First-principles data

Compound  Symmetry  Theory  Remark  Magnetization M [μB per atom]
Cr3Se8Ta  No. 194  r2SCAN meta-GGA  -  0.00
Hf2ZrO6  P42/mnm  HSE06 hybrid DFT  -  0.00
B3BaIr5  No. 125  r2SCAN meta-GGA  -  0.00
CFe2SiTb  No. 63  r2SCAN meta-GGA  4f moments left out  0.00
Cr2Pd2Pt  No. 139  r2SCAN meta-GGA  -  0.00
Li3NbO3  No. 62  r2SCAN meta-GGA  -  0.00
Bi2FeTe5  No. 10  r2SCAN+rVV10  -  0.01
AcCo2Si2  No. 139  r2SCAN meta-GGA  the magnetic order is undecided  0.00
CuNi9O10  No. 2  r2SCAN+U  -  0.05
RbSb  No. 19  r2SCAN+rVV10  -  0.00
MnNiAl  Imma  r2SCAN meta-GGA  -  0.00
Cu2GeMoO6  No. 11  r2SCAN meta-GGA  -  0.00